DFT results

We ran DFT-PBEsol on an atomically thin sheet of BiSb3SeTe5 (remark: doubtful) and found that its ionization potential (IP) is 5.02 eV. When Ba2SbTaO6 [C2/m] is calculated with DFT-PBEsol, the E_f is -2.64 eV per atom. We ran PET-OMAD-S (machine-learned potential) on SrAg4Sb4 [I4/m] and found that its lowest zone-centre optic mode frequency (negative when imaginary) is 37.55 1/cm. When CsCu2P [#141] is calculated with MACE-MPA-0 (machine-learned potential), the E_f is -0.18 eV per atom. We ran SCAN+rVV10 on TiMn2 [Fd-3m] (spins parallel) and found that its N(E) within ~0.2 eV of EF is 0.726 states/eV per atom, its spin polarization near EF is 20.49 % and its largest atomic spin magnetic moment is 1.039 Bohr magnetons. We ran DFT-PBEsol on ZrNiCuSi2 [#119] (remark: without LO-TO splitting) and found that its ω_max(Γ) is 514 1/cm. When K2MnCl4Br2 [#139] (uniaxial [001] strain of +2.4%, laterally clamped) is calculated with DFT-PBEsol, the average nearest-neighbor distance is 2.562 Å, the minimum distance from Br to its nearest neighbors is 2.444 Å and the longest Br–neighbour distance in the first coordination sphere is 2.444 Å. We ran BEEF-vdW on AuCu2Li [#119] and found that its mean atomic volume is 14.1 A^3/atom.